At the hybrid DFT (HSE06) level, Rb₃NbCO₈ (space group Cm) shows a calculated energy gap of 5.6 eV.